Formula & System & Method & Remark & Result \\
\hline
β-Si3N4(0001) with 6.0 NH2 and 6.0 NH per nm² & band of the antisymmetric Si-N stretch of NH bonded to two Si (one mode per cell) at the reacting site after the step N-H* + SiH2I2 → N-SiH2I* + HI, 1.5 nm² cell & GGA-PBEsol & not checked against measurements; the product may have lower forms & IR band intensity per simulation cell (electric field along the surface normal) 76 km/mol \\
hydroxylated α-Al$_{2}$O$_{3}$(0001) surface with 15.3 bridging OH groups per nm² & band of the bend of OH bonded to two Al and Hf (mixed with the symmetric Hf-O stretch of O bonded to two Al and Hf; the 2nd highest in wavenumber of 3 such; 2 modes per cell) at the reacting site after the step O-H* + O-HfCl3* → (O)2HfCl2* + HCl (earlier: HfCl4 binds at O-H and loses Cl as HCl), A$_{cell}$ = 1.4 nm² & GGA-PBEsol & not checked against measurements; the product may have lower forms & IR band intensity per simulation cell (electric field along the surface normal) 9.9 km/mol \\
Si(001)-(2×1):H surface (termination intact outside the sites involved) & band of the twist of BH2 bonded to two Si (mixed with the wag of H bonded to B and Si; one mode per cell) at the reacting site after the step B2H6(g) → BH3* + BH3(g) (at the two atoms of one dimer (bare Si and bare Si)), A$_{cell}$ = 2.4 nm² & r2SCAN+rVV10 & not checked against measurements; this method's intensities are noisy on Si and Ge, and weak ones by twofold or more; the product may have lower forms & IR band intensity per simulation cell (electric field along the surface normal) 0.1 km/mol \\
alpha-cristobalite SiO$_{2}$ (101) surface carrying 4.9 × 10¹⁴ single silanols/cm² & band of the O-H stretch of weakly hydrogen-bonded OH bonded to Si (one mode per cell) at the reacting site before the step O-H* + Ru(EtCp)(dmpd) → O-Ru(EtCp)* + Hdmpd (dmpd = 2,4-dimethylpentadienyl), A$_{cell}$ = 1.6 nm² & rev-vdW-DF2 & not checked against measurements & IR band intensity per simulation cell (electric field along the surface normal) 17 km/mol \\
hydroxylated ($\bar{1}$11)-oriented monoclinic HfO$_{2}$ surface with 2.3 × 10¹⁴ terminal and 2.3 × 10¹⁴ bridging OH per cm² & band of the Hf-O stretch of OH bonded to Hf (one mode per cell) at the reacting site before the step (O)2HfCl2* + H2O → (O)2HfCl(OH)* + HCl (earlier: HfCl4 binds at O-H and loses Cl as HCl, then the grafted group loses Cl as HCl to another O-H), A$_{cell}$ = 1.3 nm² & GGA-PBEsol & not checked against measurements; rough, from few k-points & I$_{IR}$ per cell (in-plane, x + y) 8.4 km/mol \\
clean Si0.5Ge0.5(001)-2×1 & band of the symmetric Si-Cl stretch of Cl bonded to Si (mixed with the Si-Si stretch of SiH bonded to two Cl and Si; one mode per cell) at the reacting site after the step SiH2Cl2(g) → SiHCl2* + H* (at the two atoms of one dimer (bare Si and bare Si)), A$_{cell}$ = 2.5 nm² & GGA-PBEsol & not checked against measurements; the product may have lower forms; rough, from few k-points & I$_{IR}$ per cell (in-plane, x + y) 12 km/mol \\
bare Ru(0001) surface & band of the antisymmetric Ru-O stretch of O bonded to C and three Ru (mixed with the skeletal bend at Ru bonded to O and 9 Ru; 2 modes per cell) at the reacting site before the step OMe* + H* → MeOH (earlier: MeOH dissociates at a bond to H), A$_{cell}$ = 1.0 nm² & rev-vdW-DF2 & not checked against measurements & IR band intensity per simulation cell (electric field along the surface normal) 0.4 km/mol \\
Ge(001)-(2×1) surface covered with adsorbed hydrogen & band of the scissor of GeH2 bonded to two Ge (2 modes per cell) at the reacting site before the step H* + H* → H2(g) (with both atoms from the first of two neighbouring top atoms that aren't dimerised (GeH-H and GeH-H); each site atom also has an outer H), A$_{cell}$ = 2.6 nm² & GGA-PBEsol & not checked against measurements; rough, from few k-points & I$_{IR}$ per cell (in-plane, x + y) 18 km/mol \\
hydroxylated hexagonal La$_{2}$O$_{3}$(0001) with 10.0 × 10¹⁴ OH per cm² & band of the bend of OH bonded to three La (mixed with the bend of OH bonded to two La; the 4th highest in wavenumber of 6 such; 5 modes per cell), A$_{cell}$ = 1.2 nm² & GGA-PBEsol & not checked against measurements; one of several forms of this termination; rough, from few k-points & I$_{IR}$ per cell (in-plane, x + y) 370 km/mol \\
clean Si0.75Ge0.25(001)-2×1 & band of the Si-Si stretch of SiH2 bonded to Si (one mode per cell) at the reacting site after the step Si2H6(g) → Si2H5* + H* (at the two atoms of one dimer (bare Si and bare Si)), A$_{cell}$ = 2.4 nm² & GGA-PBEsol & not checked against measurements; the product may have lower forms; rough, from few k-points & I$_{IR}$ per cell (in-plane, x + y) 11 km/mol \\
clean Si0.25Ge0.75(001)-2×1 & band of the umbrella of SiH3 bonded to Si (one mode per cell) at the reacting site after the step Si2H6(g) → Si2H5* + H* (at the two atoms of one dimer (bare Si and bare Si)), A$_{cell}$ = 2.5 nm² & r2SCAN+rVV10 & not checked against measurements; this method's intensities are noisy on Si and Ge, and weak ones by twofold or more; the product may have lower forms & IR band intensity per simulation cell (electric field along the surface normal) 13 km/mol \\